Formula & Space group & System & Method & Remark & Result & lab value \\
\hline
monoclinic In3ScN4 & No. 6 & - & HSE & - & computed minimum direct band gap 1.729 eV & - \\
trigonal CuBaGaF6 & No. 149 & - & GGA-PBE & without LO-TO splitting & maximum zone-center phonon frequency (no LO-TO splitting) 489 cm⁻¹ & - \\
trigonal ZrMoCr4 & No. 164 & - & GGA-PBE & - & volume 14 Å³ per atom & - \\
rhombohedral manganese monosulfide & No. 166 & - & LDA & - & elastic constant C33 149.2 GPa; elastic constant C44 56.46 GPa; Poisson's ratio (Voigt–Reuss–Hill average) 0.264; longitudinal wave speed cL in a polycrystal 5.901 km s⁻¹; transverse wave speed cT in a polycrystalline solid 3.344 km s⁻¹; ΘD (elastic) 445.5 K & MnS (Fm-3m): Debye temperature 299 K (diffraction, divalent-ion scattering factors, X-ray Debye-Waller factors) \\
hexagonal KBa3Ru2O9 & No. 194 & - & MACE-MPA-0 (machine-learned potential) & - & lowest optical phonon frequency at Γ (imaginary shown as negative) -40.13 cm⁻¹ & - \\
orthorhombic CoAuSn8 & No. 21 & - & MACE-MPA-0 (machine-learned potential) & - & lowest optical phonon frequency at Γ (imaginary shown as negative) 39.76 cm⁻¹ & - \\
ZrTiSnSe6 & - & two-dimensional (2D) nanosheet, +2.4% biaxial strain in its plane & GGA-PBEsol & - & electron affinity 5.4 eV & - \\
tetragonal Ba2ZrSi2O8 & No. 100 & +3% biaxial strain in the (001) plane & GGA-PBE & doubtful & hole effective mass mh* harmonically averaged over directions 2.980 m0 & - \\